Computed values

CH$_{2}$C(O)CHC(CH)O/RuAl(110) with mixed Al/Ru termination was studied in RPBE//rev-vdW-DF2 (remark: the same calculation in rev-vdW-DF2 missed its lab check), where its formation energy (gas-phase references: CH$_{4}$, H$_{2}$O, H$_{2}$) equals 7.27 eV. Within rev-vdW-DF2, c-C(O)CCH$_{2}$CHCCCH$_{2}$CH$_{2}$/Ir(100) (remark: this method missed its lab check) is found to have a formation energy (gas-phase references: H$_{2}$O, CH$_{4}$, H$_{2}$) of 6.57 eV. COOH on MeCp-covered Rh(111) (MeCp coverage 1.9 nm⁻²) (surface cell area 1.57 nm²) was studied in rev-vdW-DF2 (remark: this method missed its lab check on clean surfaces), where its formation energy (gas-phase references: H$_{2}$O, CH$_{4}$, H$_{2}$) equals 1.05 eV. Within HISS, the H interstitial near the SiO$_{2}$/Si(001) interface (model 2) (1.3 Å into the Si from interface 1, bonded to 2 Si at charge +1 and to 1 Si at charge -1, E$_{F}$ at the Si VBM, vs. H$_{2}$ molecules) (remark: one site in one model; not checked against measurements) is found to have a defect formation energy E$_{f}$ for q = +1 of 0.07 eV, a defect formation energy E$_{f}$ for q = 0 of 0.75 eV and a defect formation energy E$_{f}$ for q = -1 of 1.98 eV. an interstitial O$_{2}$ molecule in 5:1:6 amorphous In-Ga-Zn oxide (ratio In:Ga:Zn) (located by a void, where at net charge 0 it sits as triplet molecular O$_{2}$, one O free of metal bonds and the other forming a 2.32 Å Zn–O bond, electron chemical potential at the CBM, gaseous O$_{2}$ as reference state) was studied in HSE06 (relaxed in HSE06) (remark: a learned potential made the glass; not checked against measurements, and a related check on crystals missed; without dispersion; one site in one model), where its E^f (q = -1) equals 0.53 eV. AlCpCl adsorbed on Al-terminated D023-ZrAl3(110) was studied in r²SCAN+rVV10//rev-vdW-DF2 (remark: the same calculation in rev-vdW-DF2 missed its lab check), where its formation energy relative to Al(s), CH$_{4}$(g), HCl(g) and H$_{2}$(g) equals 3.80 eV. Within rev-vdW-DF2, RuO(EtCp) adsorbed on Ru(10-15) precovered with 11.8 O per nm² (surface cell area 1.35 nm²) (remark: this method missed its lab check on clean surfaces; the layer rearranges into a higher form than its reference, and a lower one may exist; the search may have missed a lower arrangement of the layer) is found to have a formation energy relative to Ru(s), CH$_{4}$(g), H$_{2}$O(g) and H$_{2}$(g) of 7.21 eV. CoCl on Al/Co-terminated CoAl(110) with 6.6 preadsorbed CH$_{3}$ per nm² (surface cell area 0.91 nm²) was studied in optB88-vdW//rev-vdW-DF2 (remark: the same calculation in rev-vdW-DF2 missed its lab check on clean surfaces), where its formation energy relative to Co(s), HCl(g) and H$_{2}$(g) equals -0.04 eV. Within HISS, interstitial oxygen near the 4H-SiC(11$\bar{2}$0)/SiO$_{2}$ interface (1.0 Å into amorphous SiO$_{2}$ from interface 2, bonded to 2 Si at charge +2 and to 2 Si at charge -2, E$_{F}$ at the VBM of 4H-SiC, relative to O$_{2}$ molecules) (remark: one site in one model; its rebonding leaves an atom further out short of a bond; not checked against measurements) is found to have a defect formation energy E$_{f}$ for q = -1 of 2.46 eV and a defect formation energy E$_{f}$ for q = -2 of 4.74 eV.